Simulation summary

transition-state theory on optB88-vdW//r2SCAN+rVV10 (no better than guessing on published processes) predicts that the initial uptake of tetrakis(dimethylamido)hafnium with no inhibitor on pristine Ir(111) compared to a-HfO2 with a surface OH density of 6.7 per nm² (precursor at 10 Pa) (remark: r2SCAN+rVV10 missed its lab check on sticking probabilities; first steps on ideal surfaces, not a film's selectivity; one patch of a glass that a learned potential made; this approach missed its lab check on selectivity; uptake on Ir(111) may be too high) has a log10 of the uptake rate on Ir(111) over that on HfO2 (150 °C) of 0.0, a log10 of the uptake rate on Ir(111) over that on HfO2 (250 °C) of 0.0 and a log10 of the uptake rate on Ir(111) over that on HfO2 (350 °C) of 0.0.